First-principles data

Compound & Space group & Case & Method & Remark & Result \\
\hline
In2Ga4N3As3 & P3m1 & neutral Ga vacancy (site 4 of 4), 36-atom cell & PBE & - & mean outward shift of the defect site's first shell of neighbours 0.752 Å; largest shift of a host atom 0.759 Å \\
Pb3Sn (0001) & P63/mmc & 11.3-Å-thick slab & PBE & - & density of states within about 0.2 eV of the Fermi level 0.545 states/eV per atom \\
Pb2STe (11-20) & P3m1 & 4.3-Å-thick slab & PBE & doubtful: it includes the strain energy of another functional's geometry & surface energy 0.17 J/m² \\
HfZr2CN2 & P-3m1 & neutral vacancy on the Zr sublattice, pure-element reservoirs, 24-atom supercell & r²SCAN & doubtful: it includes the strain energy of another functional's geometry & defect formation energy 4.43 eV \\
Cd4Se3S & P-43m & - & PET-MAD-S 1.6 (machine-learned potential) & - & elastic Debye temperature 186.6 K \\
Si2CGe (11-20) & P3m1 & 7.0-Å-thick slab & PBEsol & - & surface energy 0.96 J/m² \\
AlBP2 & P-4m2 & Si-for-P substitution, 1-in-16 replacement & PBEsol & - & theoretical gap between filled and empty levels 0.000 eV \\
TiTa2NbC4 & P2/m & neutral vacancy on the Ti sublattice, pure-element reservoirs, 32-atom supercell & rSCAN & doubtful: it includes the strain energy of another functional's geometry & defect formation energy 5.60 eV \\